First-principles data

Within r2SCAN on HSE06 geometries, a complex of Ga incorporated on the Si sublattice and interstitial F (Ga(Si)–F(i)) in 4H-carborundum (4H polytype, charge -1, spin 1/2, on the hexagonal site of Si, about C1 symmetry, nucleus: C with 3 Si at 1.83 to 1.89 Å, with the most spin) (remark: this charge is never the stable one; in a test radical the isotropic part was over 25% off the all-electron value) is found to have an isotropic ¹³C hyperfine coupling constant of 109 MHz and an anisotropic ¹³C HFC A_aniso (A∥ = A_iso + 2A_aniso) of 57.9 MHz.
A complex of a substitutional Al impurity and a substitutional N impurity (Al(C)–N(C)) in cubic diamond (carbon) (charge -1, spin 1/2, about Cs symmetry, nucleus: C with 4 C at 1.52 to 1.56 Å, 4.17 Å from the atom with the most spin, mean of 2 alike) was studied in HSE06, where its isotropic ¹³C hyperfine coupling constant equals 13.1 MHz, its anisotropic ¹³C HFC A_aniso (A∥ = A_iso + 2A_aniso) equals 0.95 MHz, its net unpaired spin inside the atomic Voronoi polyhedron equals 0.009 electrons, its local s-channel spin population (PAW-sphere projection) equals 0.002 electrons and its net p-electron spin within the atom's projector augmented-wave sphere equals 0.003 electrons.